DFT results

La4Hf3ZrGe4 [C2/m] by HSE06 hybrid DFT → calculated E_gap 0.00 eV